DFT results

KGe3TaO9 (space group P-6c2, hexagonal) was studied in r²SCAN, where its elastic constant (C11) equals 112 GPa, its elastic constant (C12) equals 21.1 GPa, its elastic constant (C13) equals 55.2 GPa, its elastic constant (C33) equals 178 GPa and its elastic constant (C44) equals 30.8 GPa.